DFT results

When As4AuCu3La2 [C222] is calculated with optPBE-vdW, the density of states within about 0.4 eV of the Fermi energy is 0.233 states/eV per atom.

When AuCu2Sn3 [P-3m1] is calculated with N12, the density of states within about 0.4 eV of the Fermi energy is 0.328 states/eV per atom.

When a neutral In vacancy (site 3 of 5) in In5AlN5As [P1] (24-atom cell) is calculated with r2SCAN meta-GGA (remark: doubtful: a missing or small moment may come from starting with too little spin, or none), the density of states within about 0.4 eV of the Fermi energy is 0.321 states/eV per atom.

When Al2RhZr6 [P-62m] is calculated with DFT (PBEsol), the density of states within about 0.4 eV of the Fermi energy is 0.996 states/eV per atom.

When a substitutional Au impurity at the Ir site in D019 Ir3W [P63/mmc] (1 in every 18 substituted) is calculated with r2SCAN+rVV10, the density of states within about 0.4 eV of the Fermi energy is 0.572 states/eV per atom.

We ran HSE06 hybrid DFT on a neutral Ni vacancy in B2MoNi [P21/m] (32-atom supercell) and found that its density of states within about 0.4 eV of the Fermi energy is 0.216 states/eV per atom.

We ran HSE06 hybrid DFT on a neutral Fe vacancy in FeInMn2N [P4/mmm] (30-atom supercell) and found that its density of states within about 0.4 eV of the Fermi energy is 0.267 states/eV per atom, its spin polarisation near the Fermi level is -14.62 %, its net magnetic moment of the simulation cell (spin only) is 58.74 μB and its largest atomic spin magnetic moment is 3.720 μB.

We ran SOGGA on a substitutional Zn impurity at the Si site in IrNiSi [F-43m] (1 in every 8 substituted) and found that its density of states within about 0.4 eV of the Fermi energy is 0.528 states/eV per atom.

We ran r2SCAN+rVV10 on a substitutional Mn impurity at the Mo site in ordered MoAs0.5P0.5 [P-6m2] (1 in every 18 substituted) and found that its density of states within about 0.4 eV of the Fermi energy is 0.426 states/eV per atom, its spin polarisation near the Fermi level is -6.51 %, its net magnetic moment of the simulation cell (spin only) is 2.839 μB and its largest atomic spin magnetic moment is 3.221 μB.

We ran HSE06 hybrid DFT on a substitutional Mn impurity at the Nb site in A15 InNb3 (1 in every 24 substituted) and found that its density of states within about 0.4 eV of the Fermi energy is 0.841 states/eV per atom, its spin polarisation near the Fermi level is -2.94 %, its net magnetic moment of the simulation cell (spin only) is 5.044 μB and its largest atomic spin magnetic moment is 4.314 μB.

We ran DFT (PBEsol) on a substitutional Mo impurity at the Cr site in CrV5W2 [I4/mmm] (1 in every 4 substituted) and found that its density of states within about 0.4 eV of the Fermi energy is 1.109 states/eV per atom.

We ran DFT (PBEsol) on Ir6MoTa5 [Cm] (near configuration) and found that its density of states within about 0.4 eV of the Fermi energy is 0.728 states/eV per atom.

We ran r2SCAN meta-GGA on a neutral Ir vacancy (site 1 of 3) in Ir5In3 [Cmmm] (32-atom cell) and found that its density of states within about 0.4 eV of the Fermi energy is 0.700 states/eV per atom.

We ran DFT (PBEsol) on Hf3Zr2C4N [R-3m] (remark: doubtful: it relaxed to a cell whose proportions differ from the given one's by over 8%) and found that its density of states within about 0.4 eV of the Fermi energy is 0.174 states/eV per atom.

When a substitutional Ga impurity at the In site (next to 12 In) in In7Y [Fm-3m] (1 in every 28 substituted) is calculated with r2SCAN meta-GGA, the density of states within about 0.4 eV of the Fermi energy is 0.455 states/eV per atom.

When a substitutional Al impurity at the In site in Au4InSn3Sr2 [P-4m2] (1 in every 4 substituted) is calculated with HSE06 hybrid DFT, the density of states within about 0.4 eV of the Fermi energy is 0.339 states/eV per atom.

We ran r2SCAN meta-GGA on a substitutional Au impurity at the Pt site (site 3 of 3) in CaGa3Pt4Sr2 [C222] (1 in every 12 substituted) and found that its density of states within about 0.4 eV of the Fermi energy is 0.450 states/eV per atom.

We ran optB88-vdW on a neutral O vacancy (site 2 of 4) in SrNb7O9 [P4/mmm] (34-atom cell) and found that its density of states within about 0.4 eV of the Fermi energy is 0.341 states/eV per atom.

We ran r2SCAN meta-GGA on a neutral In vacancy (site 4 of 6) in PdNi3In6 [P3m1] (30-atom cell) and found that its density of states within about 0.4 eV of the Fermi energy is 0.382 states/eV per atom.

We ran r2SCAN-L on a neutral Ag vacancy (site 3 of 4) in Ag9Zn2Al [P4/mmm] (24-atom cell) and found that its density of states within about 0.4 eV of the Fermi energy is 0.295 states/eV per atom.

We ran DFT (PBEsol) on Ag substituting for Au (14-fold site) in BaAu8Cu4 [C2/m] (1 in 16) and found that its density of states within about 0.4 eV of the Fermi energy is 0.258 states/eV per atom.

We ran r2SCAN meta-GGA on a neutral Al vacancy (site 3 of 6) in Ti4NiAgAl6 [Imm2] (24-atom cell) and found that its density of states within about 0.4 eV of the Fermi energy is 0.742 states/eV per atom.

When a neutral Se vacancy (site 1 of 3) in ordered NbS0.5Se1.5 [P-6m2] (36-atom supercell) is calculated with vdW-DF-C09, the density of states within about 0.4 eV of the Fermi energy is 0.734 states/eV per atom.

We ran HSE06 hybrid DFT on Ni3Sn-type InNi3 and found that its density of states within about 0.4 eV of the Fermi energy is 0.376 states/eV per atom, its spin polarisation near the Fermi level is -36.59 % and its largest atomic spin magnetic moment is 0.700 μB.

When Sr2Au3Zn4Sn [P-4m2] is calculated with r2SCAN meta-GGA, the density of states within about 0.4 eV of the Fermi energy is 0.411 states/eV per atom.

We ran DFT (PBEsol) on Zn substituting for Au (site 2 of 2) in Sc5ZrAu4 [P4/mmm] (1 in 16) and found that its density of states within about 0.4 eV of the Fermi energy is 0.938 states/eV per atom.

When Ni3O4 [Cmmm] is calculated with DFT (PBEsol) (remark: not the ground state; doubtful), the density of states within about 0.4 eV of the Fermi energy is 0.789 states/eV per atom.

When neutral antisite Pd on the Cd sublattice in CaCdPd [Pnma] (24-atom supercell) is calculated with r2SCAN+D3(BJ), the density of states within about 0.4 eV of the Fermi energy is 0.379 states/eV per atom.

When a substitutional Re impurity at the Mg site in spinel Mg2O4V (1 in every 8 substituted) is calculated with r2SCAN meta-GGA, the density of states within about 0.4 eV of the Fermi energy is 0.222 states/eV per atom, the spin polarisation near the Fermi level is 97.00 %, the net magnetic moment of the simulation cell (spin only) is 9 μB and the largest atomic spin magnetic moment is 1.660 μB.

We ran HSE12s on Al2Fe25 [R-3m] (far pair) and found that its density of states within about 0.4 eV of the Fermi energy is 0.440 states/eV per atom, its spin polarisation near the Fermi level is -65.84 %, its net magnetic moment of the simulation cell (spin only) is 76.69 μB and its largest atomic spin magnetic moment is 3.285 μB.

When a substitutional Pd impurity at the Cu site (site 2 of 4) in Cu8GaY3 [Cm] (1 in every 24 substituted) is calculated with HSE06 hybrid DFT, the density of states within about 0.4 eV of the Fermi energy is 0.424 states/eV per atom.

When a substitutional Na impurity at the Ba site (site 2 of 2) in nine-layer rhombohedral barium ruthenium trioxide (1 in every 6 substituted) is calculated with r2SCAN+SOC, the density of states within about 0.4 eV of the Fermi energy is 0.581 states/eV per atom.